Calculated properties

| formula | case | theory | remark | infrared intensity (per cell, field normal to the surface) [km/mol] |
|---|---|---|---|---|
| α-cristobalite SiO2(101) with 4.9 single silanols per nm² | band of the bend of OH bonded to Si (the higher in wavenumber of 2 such; one mode per cell) at the reacting site after the step O-SiMe3* + ZnEt2 → O-ZnEt* + SiMe3Et (earlier: SiMe3(NMe2) binds at O-H and loses NMe2 as HNMe2), 1.6 nm² cell | DFT-PBEsol | not checked against measurements; the product may have lower forms | 19 |
| H–Ge(100)(2×1) with one Ge–H bond per dimer atom | band of the rock of CH3 bonded to C (mixed with the rock of CH3 bonded to N; C-C stretch of CH3 bonded to C; the highest in wavenumber of 3 such; 2 modes per cell) at the reacting site after the step Ge-H* + Hf(NEtMe)4 → Ge-Hf(NEtMe)3* + HNEtMe, 1.3 nm² cell | r2SCAN+rVV10 | not checked against measurements; the product may have lower forms | 0.1 |